DFT results

Calculations on Au-site Cu (next to 11 Au and 1 Ti) in TiAu8 (I4/mmm, tetragonal) (1 in 24) with HSE06 hybrid DFT yield a ΔE_sub of -0.1 eV.
With r2SCAN meta-GGA, we obtain for C-site Ge (site 5 of 6) in HfTa2Nb3C6 (P3m1, trigonal) (1 in 24) a ΔE_sub of 3.7 eV.
With HSE06 hybrid DFT, we obtain for Ga-site Sn (site 5 of 5) in Ga5Al2Sb7 (Cm, monoclinic) (1 in 15) (remark: doubtful) a ΔE_sub of 1.4 eV.
With MACE-MPA-0 (machine-learned potential), we obtain for Sb substituting for Ge (site 2 of 2) in BaCaRh2Ge2 (P4mm) (1 in 8) a ΔE_sub of 0.1 eV.